Simulation summary

Si dangling bond back-bonded to two Si and one O near the SiO2/Si(001) interface, 1.2 Å into the Si from interface 1, total charge 0, reaction: Si• + H2O → Si-OH + H by RPBE (remark: one path at one site in one model; the released atom ends up bonded, not free; an end point may not be fully relaxed; more than one step, with one saddle converged; not checked against measurements) => apparent reaction barrier measured from the isolated neutral dangling bond and gaseous H2O 0.77 eV
near-interface Si dangling bond with three O neighbours in SiO2 on the polar 4H-SiC surfaces, 4.6 Å into the amorphous SiO2 from interface 1, the Si face, (0001), of 4H-SiC against SiO2, total charge 0, reaction: Si• + H2O → Si-OH + H by HISS (remark: one path at one site in one model; a higher saddle may be missing; not checked against measurements) => apparent reaction barrier measured from the isolated neutral dangling bond and gaseous H2O 0.80 eV